interstitial O near the interface of HfO2/SiO2 on Si(001), 0.8 Å into the Si from interface 1, the upper (001) face of Si against SiO2, bonded to 2 Si at charge 0, bonded to 2 Si at charge -2 by DFT-HSE06 (remark: one site in one model; the defect moves or rebonds away from this site; not converged with the cell's size; its depth differs with its charge; this method missed its lab check) => trap energy E<sub>T</sub> − E<sub>V</sub> for the 0/-2 transition, referenced to the Si valence band 1.02 eV, E<sub>CBM</sub>(Si) − ε(0/-2) 0.11 eV, 0/-2 CTL referenced to the VBM of amorphous SiO<sub>2</sub> 4.89 eV, conduction band minimum of amorphous SiO<sub>2</sub> minus the (0/-2) charge transition level 2.58 eV, 0/-2 CTL referenced to the VBM of amorphous HfO<sub>2</sub> 4.22 eV, conduction band minimum of amorphous HfO<sub>2</sub> minus the (0/-2) charge transition level 1.34 eV
V_N defect in the interface region of Si<sub>3</sub>N<sub>4</sub> on Si(111), within a-Si<sub>3</sub>N<sub>4</sub>, 0.8 Å beyond interface 1, first shell of 3 Si by DFT-r2SCAN (remark: one site in one model; one charge is only metastable; the same calculation in HSE06 missed its lab check) => trap energy E<sub>T</sub> − E<sub>V</sub> for the +1/0 transition, referenced to the Si valence band 0.97 eV, trap energy E<sub>T</sub> − E<sub>V</sub> for the +1/-1 transition, referenced to the Si valence band 0.86 eV
O vacancy with 2 N in place of 2 O beside it near the interface of Al2O3 on Si(001), 0.2 Å deep in a-Al<sub>2</sub>O<sub>3</sub> from interface 1 (top (001) surface of Si) by DFT-r2SCAN (remark: one site in one model; a metastable level in HSE06; its rebonding leaves an atom further out short of a bond; its depth differs with its charge; the same calculation in HSE06 missed its lab check) => trap energy E<sub>T</sub> − E<sub>V</sub> for the +1/0 transition, referenced to the Si valence band 0.15 eV, trap energy E<sub>T</sub> − E<sub>V</sub> for the 0/-1 transition, referenced to the Si valence band 0.23 eV
Si vacancy with 2 added H atoms near the HfO<sub>2</sub>/Si(001) interface, 3.1 Å deep in Si, interface 1, top HfO<sub>2</sub>/Si(001) interface by DFT-r2SCAN (remark: one site in one model; one charge is only metastable; the same calculation in HSE06 missed its lab check) => trap energy E<sub>T</sub> − E<sub>V</sub> for the +1/0 transition, referenced to the Si valence band -0.29 eV, trap energy E<sub>T</sub> − E<sub>V</sub> for the 0/-1 transition, referenced to the Si valence band 0.86 eV, trap energy E<sub>T</sub> − E<sub>V</sub> for the -1/-2 transition, referenced to the Si valence band 1.24 eV
an O vacancy with added 2 H near the interface of SiO2 on Si(001) (model 3), 0.3 Å into the Si from interface 1 by HISS (remark: one site in one model; a metastable level in HSE06; the same calculation in HSE06 missed its lab check) => trap energy E<sub>T</sub> − E<sub>V</sub> for the +2/+1 transition, referenced to the Si valence band 0.30 eV
Sn_Si in the vicinity of the Si<sub>4</sub>O<sub>5</sub>N<sub>2</sub>/Si(001) interface, site in the amorphous Si<sub>4</sub>O<sub>5</sub>N<sub>2</sub> film, 1.2 Å off interface 2, bonds to 1 nitrogen and 3 oxygen by DFT-r2SCAN (remark: one site in one model; a metastable level in HSE06; includes a wider rearrangement of the stack; the same calculation in HSE06 missed its lab check) => trap energy E<sub>T</sub> − E<sub>V</sub> for the -1/-2 transition, referenced to the Si valence band 0.49 eV
interstitial H near the interface of Si2N2O on Si(001), 8.4 Å into the Si from interface 1, bonded to 2 Si at charge +1, bonded to 1 Si at charge -1 by DFT-HSE06 (remark: one site in one model; this method missed its lab check) => trap energy E<sub>T</sub> − E<sub>V</sub> for the +1/-1 transition, referenced to the Si valence band 0.84 eV, E<sub>CBM</sub>(Si) − ε(+1/-1) 0.29 eV, +1/-1 CTL referenced to the VBM of amorphous Si<sub>2</sub>N<sub>2</sub>O 2.31 eV, conduction band minimum of amorphous Si<sub>2</sub>N<sub>2</sub>O minus the (+1/-1) charge transition level 2.70 eV
O vacancy near the interface in ZrO<sub>2</sub>/SiO<sub>2</sub>/Si(001), 0.4 Å into a-SiO<sub>2</sub> from interface 3, where SiO<sub>2</sub> meets ZrO<sub>2</sub> (second interface), neighbours: 1 Si, 2 Zr by TASK (remark: one site in one model; one charge is only metastable; not converged with the cell's size; the same calculation in HSE06 missed its lab check) => trap energy E<sub>T</sub> − E<sub>V</sub> for the +1/0 transition, referenced to the Si valence band -1.19 eV
Si vacancy near the pseudomorphic Si/Si<sub>0.75</sub>Ge<sub>0.25</sub>(001) interface, 2.0 Å into the Si from interface 1, at a site bonded to 4 Si by DFT-HSE06 (remark: one site in one model; a nearby site is lower; a lower state of another sort isn't counted; this method missed its lab check) => trap energy E<sub>T</sub> − E<sub>V</sub> for the -1/-2 transition, referenced to the Si valence band 0.93 eV, E<sub>CBM</sub>(Si) − ε(-1/-2) 0.05 eV